Computed values

the gas-phase reaction SiH3(dmp) → SiH3 + dmp, dmp: 3-dimethylaminopropyl by CCSD(T)//PBE0-D3(BJ) (remark: not checked against measurements) -> BDE_298 359.4 kJ/mol
amorphous Al2O3 with 7.2×10¹⁴ OH/cm², reaction OH* + BuCCH → C6H9* + H2O (BuCCH = 1-hexyne), lateral cell area 1.11 nm², under 10 Pa of gas by transition-state theory on optB88-vdW//r2SCAN+rVV10 (remark: r2SCAN+rVV10 missed its lab check on sticking probabilities; includes a surface proton's move; one patch of a glass that a learned potential made; the slab has a lower form) -> kB T² d ln k/dT for the reaction from the adsorbed state at 250 °C 1.22 eV, log10 of the forward rate constant from the adsorbed state (s⁻¹) at 250 °C -0.6